formula, symmetry, system, method, remark, result
GaMn4Hf, "F-43m, #216", "lithium incorporated on the gallium sublattice (Li_Ga), 1 in 4", MS-PBEl, doubtful: the result may owe much to the strain of another method's geometry, density of states within about 0.4 eV of the Fermi energy 1.200 states/eV per atom; spin polarization P close to the Fermi level -20.38 %; net magnetic moment of the simulation cell (spin only) 34.75 μB; highest spin moment of any atom 2.421 μB
AlGa2N2As, "P3m1, #156", "cadmium incorporated on the aluminum sublattice (Cd_Al) (3-fold site), 1 in 6", MVS, -, density of states within about 0.4 eV of the Fermi energy 0.065 states/eV per atom
Mg2Ir3Zn3, Amm2, -, HISS, -, density of states within about 0.4 eV of the Fermi energy 0.331 states/eV per atom
Pt5GaBi, P4/mmm, "As substituting for Bi, 1 in 4", r2SCAN+SOC, -, density of states within about 0.4 eV of the Fermi energy 0.358 states/eV per atom
Cu2TiZrSi4, "P4mm, #99", -, DFT-LDA, -, density of states within about 0.4 eV of the Fermi energy 0.414 states/eV per atom
CuPdAsO, "P4/nmm, #129", "neutral palladium-site vacancy (V_Pd), 32-atom cell", WC, -, density of states within about 0.4 eV of the Fermi energy 0.429 states/eV per atom
TiNb5C6, "C2/m, #12", -, HSE, -, density of states within about 0.4 eV of the Fermi energy 0.284 states/eV per atom
Ga2CuAuLa, "Cmme, #67", "lithium incorporated on the gold sublattice (Li_Au), 1 in 6", r2SCAN+rVV10, -, density of states within about 0.4 eV of the Fermi energy 0.522 states/eV per atom
Mn4TiSc, "F-43m, #216", "zirconium incorporated on the scandium sublattice (Zr_Sc), 1 in 4", MS0, doubtful, density of states within about 0.4 eV of the Fermi energy 0.538 states/eV per atom; spin polarization P close to the Fermi level -6.28 %; net magnetic moment of the simulation cell (spin only) 14.11 μB; highest spin moment of any atom 1.325 μB
Bi5Ba8Se, "I-4, #82", "neutral bismuth-site vacancy (V_Bi) (site 1 of 2), 28-atom cell", HSE, -, density of states within about 0.4 eV of the Fermi energy 0.100 states/eV per atom
Sn3Ge4Si5, "P1, #1", "neutral germanium-site vacancy (V_Ge) (site 1 of 4), 24-atom cell", r²SCAN, -, density of states within about 0.4 eV of the Fermi energy 0.168 states/eV per atom
Al2FeRu, "Fm-3m, #225", "lead incorporated on the aluminum sublattice (Pb_Al), 1 in 16", GGA-PBEsol, -, density of states within about 0.4 eV of the Fermi energy 0.997 states/eV per atom; spin polarization P close to the Fermi level -53.90 %; highest spin moment of any atom 1.356 μB